Ba4GeP (I41/amd, no. 141) by r2SCAN → 5d-projected local density of states at the Fermi level per eV per barium atom 0.27, 4s-projected local density of states at the Fermi level per eV per germanium atom 0.019, 4p-projected local density of states at the Fermi level per eV per germanium atom 0.13, 3p-projected local density of states at the Fermi level per eV per phosphorus atom 0.038